Computed values

Formula	System	Theory	Remark	Adsorption energy of the reacted state relative to the gas-phase molecule (negative if exothermic) [eV]
H2O2 adsorbed on bare Cu2O(111)	coverage 0.81 per nm², reacted: split into 2 × OH (on Cu), 1 O-O bond opened	r2SCAN+rVV10	other products may be lower	-3.52
RuO4 adsorbed on bare Si0.5Ge0.5(100), with buckled dimers (p(2×2))	coverage 0.82 per nm², reacted: split into RuO (on Ge and Si), 2 × O (on Ge and Si) and O (on Si), 3 Ru-O bonds opened	HSE06-D3//r2SCAN+rVV10	the same calculation in r2SCAN+rVV10 missed its lab check; one random arrangement of the alloy; other products may be lower	-8.11